UPTe (I4/mmm); PBEsol+SOC (remark: doubtful); calculated E_gap 0.0 eV
GaSiZr4 (No. 97); HSE06; bulk modulus K 122 GPa
AlBIr2 (No. 63); PET-OMat-S (machine-learned potential); mean atomic volume 12 Å3/atom
AlGa7Se7Te (No. 156), at a pressure of 2 GPa; GW (G₀W₀@r2SCAN); calculated E_gap 1.5 eV
Lu3PtRu2 (No. 123); LDA; density of states within about 0.2 eV of the Fermi energy 0.454 states/eV per atom
AuBiO2 (No. 194); MACE-MPA-0 (machine-learned potential); bulk modulus K 80 GPa
Fe2Mn3NiPt2 (No. 25), -1.5% equibiaxial strain in (001); PBEsol; net spin moment 1.6 Bohr magnetons per atom
GaRu4Sc2Sn (No. 123); PBEsol; ΔEf -0.4 eV/atom